We ran DFT (r2SCAN) on FeCoPd3 (space group #11) and found that its mean Bader charge (Fe) is 0.75 e, its mean Bader charge (Co) is 0.34 e and its mean Bader charge (Pd) is -0.36 e.

We ran r2SCAN + SOC on Tl2MgSiS4 (space group #121) and found that its valence spin splitting is 0.00 meV, its conduction spin splitting is 0.00 meV and its conduction spin splitting coefficient α is 0.08 eV Å.

When AuIn6Sn2 (space group #189) is calculated with DFT (r2SCAN), the mean Bader basin volume (Au) is 25.9 Å³, the mean Bader basin volume (In) is 24.7 Å³ and the mean Bader basin volume (Sn) is 29.2 Å³.

We ran DFT (r2SCAN) on Na2BaCuV2O8 (space group #15) and found that its distance to the next valence band of its spin is 0.00 eV.

When VSn4 (space group #229) is calculated with DFT (r2SCAN), the mean Bader basin volume (V) is 12.2 Å³ and the mean Bader basin volume (Sn) is 28.9 Å³.

We ran DFT (r2SCAN) on La2CoCuC (space group P4/mmm) and found that its net magnetic moment is 0.00 μB per atom.

We ran DFT (r2SCAN) on LaWO4Cl (space group #62) and found that its distance to the next valence band is 0.00 eV.

When Rb2WS4 (space group #62) is calculated with r2SCAN+rVV10, the energy above hull is 0.0 meV/atom, the cohesive energy is 4.36 eV/atom, the density is 3.85 g/cm³ and the formation energy with spin-orbit coupling is -1.160 eV/atom.

We ran DFT (r2SCAN) on NdCoGa (space group #62) and found that its largest spin moment within a sphere without 4f moments is 1.54 μB and its best other order less best altermagnet is -6.0 meV per magnetic atom.

We ran DFT (r2SCAN) on LaY3Al4 (space group #123) and found that its mean interband ε2 from 800 to 2500 nm is 24.

We ran r2SCAN+rVV10 on TlIn2GaCl6 (space group R3) and found that its electron mass (in the ab plane) is 0.71 m_e and its electron mass (along c) is 1.1 m_e.

When Nd4V5Si4O22 (space group P-1) is calculated with r2SCAN+U, the nearest neighbours (Si–O) is 1.59 Å, the nearest neighbours (V–O) is 1.95 Å and the nearest neighbours (Nd–O) is 2.40 Å.

When Ba3Mn2S7 (space group #139) is calculated with DFT (r2SCAN), the states at the Fermi level per eV per atom of its element (Ba 5d) is 0.057, the states at the Fermi level per eV per atom of its element (Mn 3d) is 0.15 and the states at the Fermi level per eV per atom of its element (S 3p) is 0.57.

We ran DFT (r2SCAN) on Sc2SiP (space group Cmcm) and found that its elastic constant (C44) is 45.8 GPa, its elastic constant (C55) is 105 GPa and its elastic constant (C66) is 60.3 GPa.

When CaMo2O4 (space group #59) is calculated with r2SCAN+U, the bulk modulus is 110 GPa.

When TiPtAu (space group #129) is calculated with DFT (r2SCAN), the field gradient Vzz (Ti) is -0.31 ×10²¹ V/m², the field gradient's asymmetry (Ti) is 0.00, the quadrupole coupling size (Ti) is 1.84 MHz and the highest NQR line (Ti) is 0.393 MHz.